DFT results

bare W(110) slab, HfCl4 adsorbed on a full inhibitor layer of phenol (bound by phenol → C6H5O* + ½ H2; 2.7 per nm²), less one molecule per cell,, A = 1.48 nm² per cell
functional: r2SCAN+rVV10
shortest distance from the molecule's Hf to the surface's W: 2.89 Å
height of the precursor's Hf above the undisturbed layer's top heavy atom: 0.2 Å
net Bader charge of the adsorbed molecule: -0.64 e